| Crystal | Space group | Theory | Remark | Result |
|---|---|---|---|---|
| Au₂CaSn₇ | #139 | MS-B86bl | doubtful: it includes the strain energy of another functional's geometry | E_f -0.23 eV per atom |
| HfO₉Sr₃Ta₂ | #164 | HSE06 | - | mean density of states in a window of roughly ±0.4 eV centred on E_F 0.190 states/eV per atom; modulus of rigidity (Hill average) 82.61 GPa; E_VRH 216.7 GPa; C11 294.5 GPa; C12 128.6 GPa; C13 152.8 GPa |
| Sr2ScRuO6 | P4/mmm | PBEsol | - | volume per atom 12.6 Å3/atom |
| Fe₄NiPt₅ | #123 | EAM (force field) | - | lowest zone-center optical phonon frequency (negative if imaginary) 41.08 cm-1 |